First-principles data

When Zr2Al3C4 in P63/mmc is calculated with r²SCAN+SOC, the calculated E_g is 0.0 eV.
We ran PBEsol on CdSiBi2 in No. 115 and found that its calculated E_g is 0.0 eV.